Computed values

When an In atom (bonded to 5 O at 2.06 to 2.27 Å) (the higher in coupling of 2 such) in a-InGaZnO4 (low density, 5.24 g/cc) (pristine, quenched model 5) is calculated with HSE06 on r2SCAN geometries (remark: such values missed their lab check, which had only other elements; a learned potential made the glass), the nuclear quadrupole interaction constant C_Q(¹¹⁵In) is 309 MHz.